DFT results

ordered In0.8Ga0.2As0.8Sb0.2 (space group Cm), (010)-oriented surface, 8.6 Å slab | DFT-PBEsol | electron affinity χ: 3.97 eV
CaZn2 (space group P63/mmc), Ga substituting for Zn (6-fold site), 1 in 24 | DFT-r2SCAN | unit cell dimension a: 5.550 angstrom | length of lattice vector c: 8.764 angstrom | mean dopant–neighbour distance over the 6 closest atoms: 2.734 angstrom | atomic volume change ΔΩ/Ω0: 0.010 %
Cu2HgSiSSe3 (space group Cm), (010)-oriented surface, 4.0 Å slab | DFT-r2SCAN | ionization potential (IP): 5.78 eV
NaLi2Sb (space group Fm-3m), (110) surface, 21.5 Å film | DFT-HSE06 | calculated minimum direct band gap: 1.385 eV
TaPtGe (space group P21/m) | DFT-HSE06 | cell volume per atom: 16.1 Å³/atom
Ti4InSiC2 (space group P-6m2), Ge_C defect, 1 in every 8 substituted | r2SCAN+SOC (remark: doubtful: it includes the strain energy of another functional's geometry) | substitutional energy: 3.86 eV
Heusler ScPd2In (space group Fm-3m), (110) surface, 9.2 Å film | vdW-DF3-opt1 | electronic density of states near the Fermi level (within about 0.2 eV): 0.502 states/eV per atom
LaNiGe3 (space group I4mm), (100)-oriented surface, 4.4 Å slab | DFT-r2SCAN | work function: 4.22 eV
La2PdSi3 (space group Fmmm), Ca_La defect (next to 4 Pd and 8 Si), 1 in every 8 substituted | DFT-r2SCAN | electronic density of states near the Fermi level (within about 0.4 eV): 0.399 states/eV per atom
La2Al2Ge (space group Cmcm), (100) surface, 8.2 Å film | DFT-PBEsol (remark: doubtful: the cells may differ in a second way, such as a distortion that only some of them made, so their differences needn't come from the stated change) | surface energy σ: 1.10 J m⁻²
Si5C (space group P-3m1), neutral V_C defect, 36-site supercell, μ_Si at the Si-rich limit | r2SCAN-L (remark: doubtful: it includes the strain energy of another functional's geometry) | defect formation enthalpy ΔHf: 1.59 eV
La2Au3Zn4Ga (space group P-4m2), In_Zn defect (site 1 of 3), 1 in every 16 substituted | r2SCAN+SOC | electronic density of states near the Fermi level (within about 0.4 eV): 0.565 states/eV per atom
bismuth diselenide (space group C2/m), free-standing 2D crystal, 2-layer slab | HSE06+D3 | cleavage energy Ecl: 0.39 J m⁻²
MgAg2GeS4 (space group Pmn21), Si_Ge defect, 1 in every 4 substituted | DFT-HSE06 | substitutional energy: -1.01 eV
Zr4N3 (space group I4/mmm) | r2SCAN+D3(BJ) | formation enthalpy: -1.75 eV per atom
Ti2VC3 (space group I4/mmm) | BEEF-vdW | electronic density of states near the Fermi level (within about 0.4 eV): 0.383 states/eV per atom